DFT results

crystal & symmetry & method & logarithmic volume derivative of the magnetic moment & K [GPa] \\
\hline
Y5PdTe4 & I4/m & r2SCAN+rVV10 & 4.56 & 61.0 \\